compound	space group	case	method	remark	result
Bi6O15P2Zn	C2, #5	point defect F_{O}, site 4c at 0.07 0.91 0.71, in the growth that favours it most	r2SCAN with HSE06 band edges	-	formation energy with Fermi level at valence band top (charge +1) -2.47 eV; formation energy with Fermi level at valence band top (charge -1) 4.86 eV
c-N4Zr3	I-43d, #220	point defect V_{N}	r2SCAN with HSE06 band edges	further charges may be stable	transition level above valence band (+3/+2) 0.66 eV; transition level below conduction band (+3/+2) 0.90 eV; transition level above valence band (+2/+1) 0.94 eV; transition level below conduction band (+2/+1) 0.62 eV; transition level above valence band (+1/0) 1.56 eV; transition level below conduction band (+1/0) 0.00 eV
pyrite-type GeN2	-	point defect O_{N}, in equilibrium with the phases into which the crystal would decompose	r2SCAN with HSE06 band edges	-	formation energy with Fermi level at valence band top (charge +1) 0.65 eV; formation energy with Fermi level at valence band top (charge 0) 1.66 eV; formation energy with Fermi level at valence band top (charge -1) 2.99 eV
Ru3Sb2Zr2	R3m, #160	(01-12) surface, Ru termination above 2 Zr and, on the other side, 2 Sb termination above 2 Ru	r2SCAN	-	mean surface energy 1.95 J/m²; mean tensile surface stress averaged over directions 1.3 N/m
θ-Al2Cu	-	Ir at infinite dilution	r2SCAN	it replaces Cu	heat of solution at saturation 0.95 eV; change of volume 4.5 Å³ per solute atom; strongest binding with a neighbouring vacancy 0.11 eV
AsBe2Ge2P3	C2, #5	vanadium atom occupying a germanium lattice site, in the growth that favours it most	r2SCAN with HSE06 band edges	-	formation energy with Fermi level at valence band top (charge +1) 1.64 eV; formation energy with Fermi level at valence band top (charge 0) 1.64 eV; formation energy with Fermi level at valence band top (charge -1) 2.27 eV; formation energy with Fermi level at valence band top (charge -2) 4.39 eV
GeMg2N4Sn	Pmn2_1, #31	point defect Al_{Sn}	r2SCAN with HSE06 band edges	further charges may be stable	emission width at 300 K (electron capture at charge 0) 0.48 eV
Ca2O7Si2Zn	P-42_1m, #113	(101) surface, O (out of 3 O) termination above Ca, 2 O (out of 3 O) and Si, from the bulk band edges	HSE06	-	electron affinity 1.5 eV
Ag2ZnSnS4	I-4	S vacancy	r2SCAN with HSE06 band edges	further charges may be stable	zero phonon line (electron capture at charge +2) 0.92 eV; relaxation energy (electron capture at charge +2) 0.44 eV; mean phonon energy (electron capture at charge +2) 29 meV; lower bound on the Huang Rhys factor (electron capture at charge +2) 15.2; classical barrier to nonradiative capture (electron capture at charge +2) 0.13 eV; emission peak if radiative (electron capture at charge +2) 0.49 eV
Fe3O13P3Sr	P2_1/m, #11	(100) surface, O termination above 2 O, from the bulk band edges	r2SCAN+U	-	electron affinity 5.3 eV
WMo3	P4/mmm	(100) surface, ending in half a plane of Mo over WMo	r2SCAN	-	tensile surface stress averaged over directions 2.7 N/m
Li3PS4	Pmn2_1, #31	(100) surface, Li termination above S	r2SCAN	-	surface energy 0.5 J/m²
Ge3F8	P21/c	(10-2) surface, ending in GeF over F, from the bulk band edges	HSE06	-	ionization potential 8.1 eV
zinc blende AsB	-	Cr_{i} migration, charge state 0	HSE06	At the highest saddle the closed shell isn't the lowest electronic state; If the spin changes on the way, to 4 unpaired electrons, the barrier in r2SCAN could be as low as 1.86 eV; If the spin changes on the way, to 4 unpaired electrons, the barrier in HSE06 could be as low as 1.51 eV; If the spin changes on the way, to 2 unpaired electrons, the barrier in r2SCAN in the smaller cell could be as low as 2.58 eV	migration barrier (in all three dimensions) 3.49 eV
O6Si2W	C2/c, #15	(110) surface, O termination above WO, from the bulk band edges	r2SCAN+U	-	electron affinity 3.5 eV
PdSn4	Ccce, #68	(001) surface, 2 Sn termination above Pd	r2SCAN	-	outer atoms move out from slab middle (Sn) -0.14 Å
BaLaAuTeSe2	Cmcm	Se vacancy	r2SCAN+rVV10 with HSE06 band edges	further charges may be stable	emission width at 300 K (electron capture at charge +2) 0.48 eV
Heusler InPd2Ti	-	(100) surface, half a plane of Pd termination above TiIn	r2SCAN	-	work function 4.3 eV
Ti2TaO6	P42nm	(110) surface, ending in 3 O over Ti4Ta2O6, from the bulk band edges	r2SCAN+U	-	electron affinity 4.4 eV
cuprite (Cu2O)	-	Cl_{O}-H_{i}	r2SCAN	-	binding energy (positive if they attract) (Cl_O(+1) + H_i(0) → Cl_O–H_i(+1)) 1.00 eV; binding energy (positive if they attract) (Cl_O(0) + H_i(0) → Cl_O–H_i(0)) 1.14 eV
Ba6Nb4O18Sn	R-3m, #166	point defect V_{Sn}, in the growth that favours it most	r2SCAN with HSE06 band edges	-	formation energy with Fermi level in mid gap 0.52 eV
Mg2TeSe	Cm	N on Te's site, site 2a at 0.67 0 0.53	r2SCAN+rVV10 with HSE06 band edges	further charges may be stable	unpaired electrons (charge 0) 1; unpaired electrons (charge -1) 0.00
Br3PaS	C2/m, #12	-	HSE06	-	calculated layer band gap 2.90 eV
larnite (Ca2O4Si)	-	point defect V_{O}, site 4e at 0.15 0.17 0.14	r2SCAN with HSE06 band edges	-	emission width at 300 K (hole capture at charge -1) 0.68 eV